{"formula": "monoclinic Ti2AsSe6", "sg": "#12", "xc": "r2SCAN+rVV10", "modulus of the arsenic nuclear quadrupole coupling e²Qq/h [MHz]": 31.6, "max. NQR freq. (As) [MHz]": 16.0}
{"formula": "La2TiRh4Ge3", "sg": "P-4m2", "xc": "r2SCAN", "color coordinate L*": 76, "a* value": -1, "CIELAB b*": 2, "chroma in the CIE L*a*b* colour space": 2}
{"formula": "cubic Fr2AgAlI6", "sg": "#225", "xc": "HSE06", "calculated energy band gap [eV]": 0.82}
{"formula": "hexagonal AuRhO2", "sg": "#194", "xc": "r2SCAN", "nearest-neighbour bond length d(Rh–O) [Å]": 2.05, "nearest-neighbour bond length d(Au–O) [Å]": 2.06}
{"formula": "trigonal BaMgZn2In2", "sg": "#164", "xc": "r2SCAN", "imaginary part of the interband dielectric function at 0.5 eV": 42, "imaginary part of the interband dielectric function at 0.75 eV": 25, "imaginary part of the interband dielectric function at 1 eV": 19, "imaginary part of the interband dielectric function at 1.25 eV": 22, "imaginary part of the interband dielectric function at 1.5 eV": 32, "imaginary part of the interband dielectric function at 2 eV": 29}
{"formula": "orthorhombic IrGaAl", "sg": "#62", "xc": "r2SCAN", "iridium 5d occupation number per atom": 8.1, "E_F-referenced center of mass of the occupied Ir 5d partial DOS [eV]": -3.27, "gallium 4s occupation number per atom": 1.0, "E_F-referenced center of mass of the occupied Ga 4s partial DOS [eV]": -7.60, "gallium 4p occupation number per atom": 2.2, "E_F-referenced center of mass of the occupied Ga 4p partial DOS [eV]": -4.65}
{"formula": "monoclinic Ti2NiGe2", "sg": "#12", "xc": "r2SCAN", "titanium 3d occupation number per atom": 3.0, "E_F-referenced center of mass of the occupied Ti 3d partial DOS [eV]": -1.84, "nickel 3d occupation number per atom": 8.9, "E_F-referenced center of mass of the occupied Ni 3d partial DOS [eV]": -2.53, "germanium 4s occupation number per atom": 1.4, "E_F-referenced center of mass of the occupied Ge 4s partial DOS [eV]": -9.56}
{"formula": "tetragonal Pd4Se", "sg": "#114", "xc": "r2SCAN", "volume-normalized absorption cross section of a small nanosphere in water (400–700 nm) [μm²/μm³]": 17, "volume-normalized absorption cross section of a small nanosphere in water (700–1350 nm) [μm²/μm³]": 5.5}
{"formula": "PrNi2B2C", "sg": "I4/mmm", "xc": "r2SCAN", "modulus of the boron nuclear quadrupole coupling e²Qq/h [MHz]": 1.20, "max. NQR freq. (B) [MHz]": 0.601, "principal component of the electric field gradient at the carbon site [×10²¹ V/m²]": -2.15, "quadrupole asymmetry parameter for carbon": 0.00}
{"formula": "tetragonal La2RhPt3Sb4", "sg": "#115", "xc": "r2SCAN", "ρ_calc [g/cm^3]": 10.6}
{"formula": "rhombohedral Zr2ZnC", "sg": "#166", "xc": "r2SCAN", "⟨q_Bader⟩(Zr) [e]": 1.60, "⟨q_Bader⟩(Zn) [e]": -1.04, "⟨q_Bader⟩(C) [e]": -2.16}
{"formula": "orthorhombic ScZnAlSn", "sg": "#47", "xc": "r2SCAN", "ε′(633 nm)": 1.5, "imaginary relative permittivity (2nk) at 633 nm": 34}
{"formula": "magnesioferrite (magnesium ferrite)", "xc": "GW (G0W0 from r2SCAN)", "calculated energy band gap [eV]": 2.59}
{"formula": "orthorhombic GaGeI3", "sg": "#63", "xc": "r2SCAN+rVV10", "principal component of the electric field gradient at the gallium site [×10²¹ V/m²]": 1.95, "quadrupole asymmetry parameter for gallium": 0.11, "modulus of the gallium nuclear quadrupole coupling e²Qq/h [MHz]": 8.07, "max. NQR freq. (Ga) [MHz]": 4.04, "principal component of the electric field gradient at the germanium site [×10²¹ V/m²]": 1.36, "quadrupole asymmetry parameter for germanium": 0.01}
{"formula": "orthorhombic K5VO4F2", "sg": "#38", "xc": "r2SCAN", "⟨q_Bader⟩(K) [e]": 0.86, "⟨q_Bader⟩(V) [e]": 2.22, "⟨q_Bader⟩(O) [e]": -1.19, "⟨q_Bader⟩(F) [e]": -0.87}
{"formula": "monoclinic V7Se12", "sg": "#12", "xc": "r2SCAN+rVV10", "vanadium 3d occupation number per atom": 3.8, "E_F-referenced center of mass of the occupied V 3d partial DOS [eV]": -2.05, "selenium 4p occupation number per atom": 4.4, "E_F-referenced center of mass of the occupied Se 4p partial DOS [eV]": -3.33}